## amorphous form of InGaZnO₄, Zn atom (neighbours O at 1.92, 1.93 and 2.01 Å; H at 1.66 Å; nearest metal Zn at 2.93 Å; 1.66 Å from the defect) at interstitial H (charge -1; as H on metal; nearest metals Zn at 1.7 Å, Zn at 1.7 Å, Ga at 2.8 Å, Zn at 3.4 Å and Ga at 3.5 Å)
r²SCAN ΔSCF results
remark: not checked against measurements; a learned potential made the glass; usually not the lowest form at this charge; includes a lasting rearrangement of the glass; without the cell's charged background, about 0.2 eV higher per unit of positive charge
zinc 2p core-level binding energy minus its mean value in the film without defects: -0.27 eV